Simulation summary

formula  symmetry  theory  hyperbolic bandwidth [eV]  average interband contribution to Im(ε) in the 800–2500 nm range
Al8 Mg1 Ni4  I4/mmm  r²SCAN  0.00  47
Al3 Sc3 Zr2  Immm  r²SCAN  0.00  38